| Formula | Symmetry | Functional | Remark | Energy of mixing ΔE_mix (reference states: VGe and VSi, both in space group P213) [meV atom⁻¹] |
|---|---|---|---|---|
| ordered VSi0.5Ge0.5 | P2_1, monoclinic | LDA | doubtful: it includes the strain energy of another functional's geometry | 8.454 |